DFT results

| crystal | space group | case | theory | calculated band-gap energy [eV] | experiment |
|---|---|---|---|---|---|
| zincblende indium phosphide (110) surface | F-43m, No. 216 | film 8.4 angstroms in thickness | GGA-PBEsol | 1.2 | bulk InP (F-43m): band gap 1.35 eV (300 K) |
| V₃Si₄As₂ (001) surface | C222, No. 21 | film 19.3 angstroms in thickness | GGA-PBEsol | 0.0 | - |
| ordered Na₁.₂₅Li₀.₇₅O | P-43m, No. 215 | - | LDA (VWN) | 2.6 | - |
| TiWSi₄ (110) surface | F222, No. 22 | film 4.1 angstroms in thickness | GGA-PBE | 0.0 | - |